First-principles data

Calculations on cleavage through a sheet of Ta on Ru sites in the (0001) plane of Ru in P6_3/mmc (Ta coverage 5.26 atoms nm⁻² or 1 per 3 primitive 1×1 cells, no net cell charge, cleavage through a 2.13 Å interlayer gap) with r²SCAN (remark: not checked against measurements) yield a change in rigid work of separation per Ta atom relative to the pure crystal of -0.20 eV, a peak tensile stress in unrelaxed cleavage of 38.1 GPa and a relative change in maximum cleavage stress compared with the pristine crystal of -3.7 %. Calculations on cleavage through a sheet of Ta on Mo sites in the (100) plane of Mo in Im-3m (2.52 Ta per nm² or 1 per 4 primitive cells of the plane, neutral cell, cut between atomic planes 1.58 Å apart) with r2SCAN+rVV10 on r2SCAN geometries (remark: not checked against measurements; may be of another magnetic state; r2SCAN probably overstates the clean faces' magnetism) yield a change in rigid work of separation per Ta atom relative to the pure crystal of 0.14 eV, a maximum traction under rigid separation (estimated at the r2SCAN peak-traction opening) of 45.1 GPa and a relative change in maximum cleavage stress with respect to the pristine crystal, estimated at the separation where the r²SCAN traction peaks of 1.2 %. With r²SCAN, we obtain for cleavage through a sheet of Ta on Co sites in the (111) plane of CoSi2 in Fm-3m (fluorite (C1) structure, 2.05 Ta atoms/nm², i.e. 1 per 4 primitive cells of the cleavage plane, no net charge in the cell, fracture between atomic planes separated by 1.53 Å, both surfaces terminated by Si) (remark: not checked against measurements) a change in rigid work of separation per Ta atom relative to the pure crystal of -0.46 eV, a peak tensile stress in unrelaxed cleavage of 29.5 GPa and a relative change in maximum cleavage stress compared with the pristine crystal of -4.1 %.